1. α-Al2O3 (space group R-3c), interstitial Ta, charge +2, spin 1/2, about Ci symmetry, nucleus: O with 4 Al at 1.90 to 2.22 Å and 1 Ta at 2.08 Å, 2.08 Å from the atom with the most spin, mean of 2 alike: r2SCAN on HSE06 geometries (remark: this charge is never the stable one) e²qQ/h for ¹⁷O -1.69 MHz, site spin magnetisation (Voronoi-cell integration) 0.039 electrons
2. HfO2 (space group Pca21), C on O's site next to Zr on Hf's site, charge -1, spin 1/2, on the O site with 4 Hf at a mean 2.18 Å, about C1 symmetry, nucleus: Hf with 7 O at 2.04 to 2.25 Å, 4.22 Å from the atom with the most spin: r2SCAN on HSE06 geometries (remark: this charge is never the stable one; the electron may be partly the host's own) site spin magnetisation (Voronoi-cell integration) 0.005 electrons
3. surface reaction hfac(ads) + H2O2(ads) → Hhfac(ads) + OOH(ads) on Cu(111), Hhfac: hexafluoroacetylacetone (enol), hfac: hexafluoroacetylacetonate: rev-vdW-DF2 breaking O-H bond distance at the TS 1.39 Å, O-H bond length in the transition state (forming bond) 1.10 Å, rigid-slab imaginary frequency at the first-order saddle point, given as a positive number 51 cm^-1, transition-state net Bader charge of the adsorbate -0.79 e, ZPE correction to the forward barrier -0.03 eV
4. CH3CH2CH2C(ads) → CH3CH2CHC(ads) + H(ads) on Al/Cu-terminated η2-CuAl(001) in the b < c < a axis setting: r2SCAN+rVV10//rev-vdW-DF2 (remark: not checked against measurements) energy of reaction with all species adsorbed separately 0.59 eV
5. α-quartz silica, Ge_Si-B_Si complex, spin magnetic moments of 1 and 0 μB in charge states -2 and -3, respectively, metastable in charge state -2: HISS (remark: it has rearranged away from the named sites; one charge is never the lowest (negative U); the pair isn't bound at some charges; an unsure charge correction; this method missed its lab check) trap level Et − Ev (3-/2-) 6.04 eV, trap depth Ec − Et (3-/2-) 2.93 eV
6. zinc-blende silicon carbide, Ag_Si center, 3C host, spin-1/2 center in the -2 charge state, symmetry close to C_3v: DD-PBE0 on HSE06 geometries sum of Ag atomic spin populations 0.19 electrons, sum of C atomic spin populations 0.73 electrons, sum of Si atomic spin populations 0.08 electrons
7. bare Mo(110) surface, N atom (bonded to 2 C and Si, and to Mo of the surface) of intact adsorbed SiH2(NMe2)2, areal coverage of 0.89 per square nanometer: r2SCAN+rVV10 d_N-C 1.47 Å, d_N-Si 1.84 Å, adsorbate–surface N–Mo bond length 2.33 Å, height h above the top non-H atom of the adsorbate-free slab 2.4 Å
8. B diffusion along the Σ11 (332)[1-10] symmetric tilt grain boundary in bcc W: RPBE (remark: the same calculation in r2SCAN missed its lab check) ΔE for moving the solute from its most stable bulk W site to the segregation site (negative = downhill) -2.74 eV
9. gas-phase reaction SiH2Br2 + H2 → SiH3Br + HBr: ωB97X-D3(BJ) reaction entropy ΔSr (298 K, 1 bar) 20.9 J/(mol K), zero-point energy correction to the reaction enthalpy 6.1 kJ mol⁻¹
10. monoclinic gallium oxide, Cd_Ga center, octahedral Ga site, -1 charge state: DFT (r2SCAN) off-center displacement of Cd 0.11 Å
11. reaction Ni(CH2CHCH2)Cp(g) + 2 SiH3Cl(g) → NiSi(s) + CpH(g) + CH3CHCH2(g) + SiCl2(g) + 2 H2(g): ωB97M-V with measured sublimation enthalpies and rev-vdW-DF2's formation energy of the solid (remark: this method missed its lab check) ΔH_rxn(298 K) -1.36 eV
12. luzonite Ga3AlAs4 (space group P-43m), Sc_Al center, alloy with ordered site occupancies: r2SCAN with HSE06 band edges sole stable charge state 0.00 e
13. Zn-doped GaP (F-43m, 6.25% of Ga sites substituted, 1.5×10²¹ cm⁻³), regularly spaced neutral dopants, constrained to the pristine r2SCAN cell, no SO coupling: HSE06 on r2SCAN geometries (remark: not checked against measurements) εv − εF 0.321 eV, height of the conduction-band minimum (CBM) above the Fermi energy 2.538 eV
14. AlCl3 adsorbed on aluminum-terminated RuAl(100) after deposition of 14.9 at./nm² of aluminum, simulation cell of 1.07 nm² in the surface plane: rev-vdW-DF2 (remark: the layer is metastable) shortest bond from adsorbate Al to surface Al 2.56 Å, nearest surface Al distance from adsorbate Cl 2.29 Å, longest aluminum-chlorine bond length in the adsorbate 2.36 Å
15. Cl at the coincidence interface of Ru(0001) with bcc Ta(110), one solute atom per 0.76 nm², matched at 6:5 surface cells, rotated by 19.5°, Ta strained by 0.2% and -1.8%: DFT (r2SCAN) (remark: not checked against measurements; an idealized interface, with no sites tried inside the Ta; the conductor would break within itself first) free-surface segregation energy of a solute from a substitutional site in bulk Ru to the Ru fracture surface (negative if bound) -6.37 eV
16. clean wurtzite ZnO(10-10) slab, ordered monolayer of the carboxylic acid C12H24O2 (R-COOH → RCOO* + H*, R = undecyl, H* on a surface anion), packing density 2.98 molecules/nm², 1 per supercell: BEEF-vdW on rev-vdW-DF2 geometries (remark: this kind of calculation missed its lab check; such changes were mostly too negative) ΔΦ (vacuum level shift, no band bending) -0.61 eV
17. shorted parallel-plate capacitor made of (0001)-oriented WZ Al0.67Sc0.33N and (111)-oriented, titanium-terminated TiN electrodes, 8 cation planes thick, ordered alloy with zigzag chains of the rarer cation, rock-salt TiN strained to fit the film, single domain, with 1/3 O added for each outermost cation at its top interface, polarized away from the top interface: TASK on r2SCAN+rVV10 geometries (remark: the same calculation in HSE06 missed its lab check; the electrode is strained by up to 5.6%; an interface reacted; sensitive to spin; carriers spilled into the film in r2SCAN+rVV10, so barriers and fields reflect a pinned band edge, not the interface) Φn (P pointing away from the interface) -0.09 eV, electron Schottky barrier height with polarization pointing toward the interface 2.12 eV, hole barrier height for polarization directed away from the interface 4.18 eV, p-type SBH (polarization into the interface) 1.97 eV
18. activated complex in the gas-phase protolytic reaction between RhF6 and CH3SH that yields Rh(CH3S)F5 and HF, quartet path, step 2 of 2: ωB97X-D3(BJ) Rh–F distance (bond broken in the reaction) 2.65 Å, Mayer bond order of the Rh–F bond broken in the reaction 0.18, H–S distance (bond broken in the reaction) 3.39 Å, Mayer bond order of the H–S bond broken in the reaction 0.00, Rh-S bond distance (bond that forms during the reaction) 2.59 Å, Rh–S Mayer BO (bond made in the reaction) 0.44
19. a-InGaZnO4 at a low density of 4.75 g/cm³, Ga atom (with a share of the trapped electrons; neighbours O at 1.85, 1.97, 2.06 and 2.27 Å; nearest metal Zn at 2.74 Å; 1.43 Å from the defect) at an O vacancy (charge 0; the missing O was bonded to 2 In and 1 Ga; nearest metals Ga at 1.4 Å, In at 2.0 Å, In at 2.0 Å, Ga at 3.1 Å and Zn at 3.1 Å): HSE06 on r2SCAN geometries (remark: such values missed their lab check; a learned potential made the glass) nuclear quadrupole coupling constant C_Q of ⁷¹Ga -20.4 MHz, quadrupole asymmetry parameter η 0.63
20. bare AlN(10-10), ordered monolayer of the phosphonic acid C6H2F5O3P (R-PO(OH)2 → RPO3H* + H*, R = pentafluorophenyl, H* on a surface anion), 2.59 molecules per nm², 2 per cell: BEEF-vdW on rev-vdW-DF2 geometries (remark: not checked against measurements; protons moved, so the layer isn't quite the equation's product) reaction energy per molecule relative to the uncoated surface and gas-phase molecules (negative = favorable) -6.50 eV
21. amorphous In-Ga oxide (In:Ga = 3:1), In atom (bonded to 5 O; 2.86 Å from the defect) at interstitial H (charge -1; as a hydroxyl; nearest metals Ga at 2.4 Å, In at 2.6 Å, In at 2.7 Å, In at 2.8 Å and In at 2.9 Å): DFT (r2SCAN) (remark: not checked against measurements; a learned potential made the glass; metals trap two of the electrons, and in HSE06 such forms are almost never as stable as charge +1; includes a lasting rearrangement of the glass; without the cell's charged background, about 0.2 eV higher per unit of positive charge; with the core hole its sign may differ) initial-state contribution to the In 1s binding energy shift from the average over In atoms in the defect-free film 0.19 eV, change in the atom's initial-state In 1s binding energy on introducing the defect -0.19 eV
22. gaseous SnCl3(NHMe), name: trichloro(methylamido)tin: G0W0@ωB97X-D3(BJ)//ωB97X-D3(BJ) electron binding energy of occupied level 1, numbered downward from the highest with degenerate levels taken together 10.0 eV
23. elementary step HCHO* ⟶ HCO* + H* on a Ru(0001) surface precovered with hexafluoroacetylacetonate at 1.3 nm⁻², 1.59 nm² cell, hfac: hexafluoroacetylacetonate: rev-vdW-DF2 (remark: this method missed its lab check on clean surfaces' barriers) activation energy from the adsorbed reactant 0.12 eV, activation energy of the reverse reaction from the separately adsorbed products 0.49 eV
24. a-In–Ga–Zn–O with cation ratio In:Ga:Zn = 1:3:6, O atom (bonded to 1 Ga and 3 Zn; 3.17 Å from the defect) at an O vacancy holding two H (charge +2; as one H on metal and a hydroxyl; the missing O was bonded to 4 Zn; nearest metals Zn at 1.8 Å, Zn at 2.1 Å, Zn at 2.7 Å, Zn at 2.9 Å and Ga at 3.5 Å): DFT (r2SCAN) (remark: not checked against measurements; a learned potential made the glass; without the cell's charged background, about 0.2 eV higher per unit of positive charge; with the core hole its sign may differ) initial-state contribution to the O 1s binding energy shift from the average over O atoms in the defect-free film 0.45 eV, change in the atom's initial-state O 1s binding energy on introducing the defect 0.07 eV